crystal	space group	method	high-frequency dielectric constant ε∞ (r2SCAN)
chalcopyrite lithium gallium ditelluride	-	DFT (r2SCAN)	6.66
KSbP2S6	P1	DFT (r2SCAN)	4.76
ZnAl2SnN4	I-42m	DFT (r2SCAN)	5.33
MgBe3O4	P-43m	DFT (r2SCAN)	2.95